Within HSE03, a neutral vacancy on the Ta sublattice (site 4 of 5) in monoclinic Zr3Ta5C8 (Cm) (supercell size: 48 atoms) is found to have an electronic density of states near the Fermi level (within about 0.4 eV) of 0.218 states/eV per atom.

Within LDA, AlB2-type YB2 (P6/mmm) is found to have an electronic density of states near the Fermi level (within about 0.4 eV) of 0.350 states/eV per atom.